Simulation summary

Si3Ge2Sn (space group P3m1, #156), -2.4% [0001] uniaxial strain, lateral dimensions fixed | PET-OMat-S (machine-learned potential) | strain-induced change in total energy: 6.238 meV per atom | uniaxial stress (+ tensile, − compressive): -3.508 GPa
ordered Sc0.25In0.25Al0.5N (space group P-4m2, #115), (100) plane strained biaxially by -1.2% | DFT-r2SCAN | strain-induced change in total energy: 4.147 meV per atom | half-trace of the in-plane stress tensor (compression negative): -4.233 GPa
ScGd3O (space group Pm-3m, #221), (001) plane strained biaxially by +2.4% | MACE-MPA-0 (machine-learned potential) (remark: not the ground state) | strain-induced change in total energy: 8.880 meV per atom | half-trace of the in-plane stress tensor (compression negative): 2.391 GPa
Na3TeF (space group Pm-3m), +2.4% uniaxial strain along [111] | PET-OMAD-S (machine-learned potential) | strain-induced change in total energy: 1.690 meV per atom | uniaxial stress (+ tensile, − compressive): 1.084 GPa
Ga6P2AsSb3 (space group P3m1, #156), +1.2% [0001] uniaxial strain | GAM | strain-induced change in total energy: 1.247 meV per atom | uniaxial stress (+ tensile, − compressive): 1.266 GPa
ordered In0.6Al0.4As0.2Sb0.8 (space group R3m, #160), (0001) plane strained biaxially by -1.5% | DFT-PBEsol | strain-induced change in total energy: 4.583 meV per atom | half-trace of the in-plane stress tensor (compression negative): -1.607 GPa
ZnIn2SnO6 (space group R3), +2.4% uniaxial strain along [0001] | r2SCAN+rVV10 | strain-induced change in total energy: 3.639 meV per atom | uniaxial stress (+ tensile, − compressive): 4.109 GPa
InTe (space group R3m, #160), (0001) plane strained biaxially by -4.5% | DFT (LDA) | strain-induced change in total energy: 31.97 meV per atom | half-trace of the in-plane stress tensor (compression negative): -3.553 GPa
SnSi3 (space group Pmmn), -4.5% uniaxial strain along [010], other dimensions held | WC | strain-induced change in total energy: 22.94 meV per atom | uniaxial stress (+ tensile, − compressive): -7.113 GPa
SrPtGe3 (space group I4mm), +3.6% uniaxial strain along [001], other dimensions held | PET-MAD-S 1.6 (machine-learned potential) | strain-induced change in total energy: 10.22 meV per atom | uniaxial stress (+ tensile, − compressive): 4.303 GPa
ZrAg2Cl6 (space group R-3, #148), biaxially strained by +2% in the (0001) plane, cell otherwise fixed | PET-MAD-S 1.6+D3(BJ) (machine-learned potential) | strain-induced change in total energy: 2.722 meV per atom | half-trace of the in-plane stress tensor (compression negative): 0.811 GPa
BiScS3 (space group R3c, #161), +0.8% [1-100] uniaxial strain | PET-OMAD-S (machine-learned potential) | strain-induced change in total energy: 0.244 meV per atom | uniaxial stress (+ tensile, − compressive): 0.452 GPa
FeCeGe3 (space group I4mm, #107), -1% [001] uniaxial strain | DFT (LDA) | strain-induced change in total energy: 1.004 meV per atom | uniaxial stress (+ tensile, − compressive): -1.393 GPa
Nb6C2ON3 (space group Cm, #8), (001) plane strained biaxially by -2.4% | SevenNet-l3i5 (machine-learned potential) | strain-induced change in total energy: 16.61 meV per atom | half-trace of the in-plane stress tensor (compression negative): -9.438 GPa
TiSiC2 (space group R3m, #160), -1% [0001] uniaxial strain | DFT-PBEsol | strain-induced change in total energy: 1.250 meV per atom | uniaxial stress (+ tensile, − compressive): -3.278 GPa
AcRhH6 (space group R-3m), -3% biaxial strain in the (0001) plane, other dimensions held | PBEsol+SOC | strain-induced change in total energy: 10.80 meV per atom | half-trace of the in-plane stress tensor (compression negative): -6.062 GPa
InSbS3 (space group Cmc21, #36), +1.2% [010] uniaxial strain | PET-OMat-S+D3(BJ) (machine-learned potential) | strain-induced change in total energy: 0.390 meV per atom | uniaxial stress (+ tensile, − compressive): 0.428 GPa
MgCd2ZnSO3 (space group Pm), +1.6% uniaxial strain along [010], other dimensions held | DFT-PBEsol | strain-induced change in total energy: 1.665 meV per atom | uniaxial stress (+ tensile, − compressive): 2.124 GPa
ScRbO2 (space group P63/mmc, #194), -1% [1-100] uniaxial strain | PET-OMAD-S (machine-learned potential) | strain-induced change in total energy: 0.853 meV per atom | uniaxial stress (+ tensile, − compressive): -1.924 GPa
ordered CdS0.6Te0.4 (space group I-4m2, #119), -2.25% [001] uniaxial strain, lateral dimensions fixed | Stillinger-Weber (force field) | strain-induced change in total energy: 3.915 meV per atom | uniaxial stress (+ tensile, − compressive): -2.001 GPa
Zn3Se2Te (space group Imm2, #44), biaxially strained by +3% in the (001) plane, cell otherwise fixed | DFT-r2SCAN | strain-induced change in total energy: 16.87 meV per atom | half-trace of the in-plane stress tensor (compression negative): 3.430 GPa
TlK2CsCl4 (space group P2/m, #10), (001) plane strained biaxially by +2.4% | DFT (LDA) | strain-induced change in total energy: 2.097 meV per atom | half-trace of the in-plane stress tensor (compression negative): 0.477 GPa
hexagonal-diamond Ge, +2% [1-100] uniaxial strain | DFT (LDA) | strain-induced change in total energy: 3.384 meV per atom | uniaxial stress (+ tensile, − compressive): 2.304 GPa
Sn3GeSe4 (space group Pm), -1.5% uniaxial strain along [010] | rVV10 | strain-induced change in total energy: 0.828 meV per atom | uniaxial stress (+ tensile, − compressive): -0.654 GPa
SnIn2ZnN4 (space group I-4, #82), shear strain of +6.75% between the [100] and [001] directions | PBEsol+D3(BJ) | strain-induced change in total energy: 17.34 meV per atom | τ: 5.689 GPa
Os2SrO6 (space group P-31m, #162), biaxially strained by +1.5% in the (0001) plane, cell otherwise fixed | DFT-PBEsol | strain-induced change in total energy: 6.907 meV per atom | half-trace of the in-plane stress tensor (compression negative): 5.226 GPa
TaNb5S6 (space group P-31m), +3% biaxial strain in the (0001) plane | r2SCAN+SOC (remark: doubtful) | strain-induced change in total energy: 24.36 meV per atom
Ba3Au2Zn2As4 (space group P-3m1), -1.5% uniaxial strain along [1-100] | r2SCAN+D4 | strain-induced change in total energy: 1.545 meV per atom | uniaxial stress (+ tensile, − compressive): -1.391 GPa
CuIn2AsSe2 (space group I-4m2), +3% biaxial strain in the (001) plane | BEEF-vdW | strain-induced change in total energy: 8.121 meV per atom | half-trace of the in-plane stress tensor (compression negative): 1.568 GPa
AlLiRb2F6 (space group P-3m1, #164), biaxially strained by -3% in the (11-20) plane, cell otherwise fixed | DFT-r2SCAN | strain-induced change in total energy: 7.622 meV per atom | half-trace of the in-plane stress tensor (compression negative): -3.044 GPa
AlB3P4 (space group Cm, #8), (010) plane strained biaxially by +0.8% | CHGNet 0.3.0 (machine-learned potential) | strain-induced change in total energy: 0.823 meV per atom | half-trace of the in-plane stress tensor (compression negative): 1.249 GPa
NiCaF6 (space group R-3, #148), +1.5% [1-100] uniaxial strain | DFT-r2SCAN | strain-induced change in total energy: 0.208 meV per atom | uniaxial stress (+ tensile, − compressive): 0.324 GPa